r2SCAN on HSE06 geometries predicts that the (V(N)–Hᵢ) defect complex in beta-silicon nitride (S = 1/2 center of charge -3 and roughly Cs symmetry, on the N site coordinated by 3 Si at 1.74 Å on average) has a total hydrogen spin population of 0.01 electrons, a total nitrogen spin population of 0.30 electrons and a total silicon spin population of 0.69 electrons.

HSE06 gives La on Hf's site next to interstitial H in monoclinic HfO2 (P21/c) (charge -1, spin 1/2, about C1 symmetry) (remark: this charge is never the stable one) a total hydrogen spin population of 0.01 electrons, a total hafnium spin population of 0.64 electrons, a total lanthanum spin population of 0.00 electrons and a total oxygen spin population of 0.34 electrons.